We ran r2SCAN+rVV10 on the (101) surface plane of Tl₂Hg₃Te₄ [No. 15] and found that its surface energy σ is 0.35 J m-2.

When the (001) surface plane of ordered Ta₀.₅Nb₂.₅C₂ [No. 12] is calculated with DFT-r2SCAN, the surface energy σ is 2.79 J m-2.

We ran DFT-r2SCAN on the (10-16) surface plane of CaGaSn [No. 194] and found that its surface energy σ is 0.76 J m-2.

When the (332) surface plane of Zr₄RuPd [No. 97] is calculated with DFT-r2SCAN, the surface energy σ is 1.70 J m-2.

We ran DFT-r2SCAN on the (101) surface of Ba3ZnB5O10(PO4) [Pmn21] (remark: may be polar) and found that its surface energy σ is 0.68 J m-2.

When the (010) surface of ThWSi2 [Pnma] is calculated with r2SCAN+rVV10, the surface energy σ is 1.79 J m-2.

When the (10-14) surface plane of CaVO₂ [No. 166] is calculated with r2SCAN+U, the surface energy σ is 1.02 J m-2.

When the (02-21) surface of Sr4FeO6 [R-3c] is calculated with DFT-r2SCAN, the surface energy σ is 0.93 J m-2.